InGaZnO4 (amorphous, quench rate = 3 K/ps), O atom (neighbours Ga at 1.82 Å (which has 4 O), Zn at 1.92 Å (4 O), In at 2.10 Å (4 O); 2.59 Å from the defect) at an O vacancy holding one H (charge -1; as H on metal; the missing O was bonded to 2 In, 1 Ga and 1 Zn; nearest metals In at 1.3 Å, In at 2.1 Å, Ga at 2.3 Å, Zn at 2.7 Å and Ga at 3.4 Å) / LAK on r2SCAN geometries (remark: such values missed their lab check; a learned potential made the glass; metals trap two of the electrons, and in HSE06 such forms are almost never as stable as charge +1) / ¹⁷O NMR quadrupolar coupling parameter C_Q 4.44 MHz / asymmetry parameter η of the electric field gradient tensor 0.57
amorphous In-Ga-Zn-O (In:Ga:Zn = 1:1:2), O atom (bonded to 1 Ga and 2 Zn; 2.74 Å from the defect) at interstitial H (charge -1; as H on metal; nearest metals Zn at 1.7 Å, In at 2.0 Å, Zn at 2.5 Å, Ga at 3.1 Å and Zn at 3.1 Å) / r2SCAN (remark: such values missed their lab check; a learned potential made the glass; usually not the lowest form at this charge; the sign means little, as η is near 1) / ¹⁷O NMR quadrupolar coupling parameter C_Q 4.57 MHz / asymmetry parameter η of the electric field gradient tensor 0.91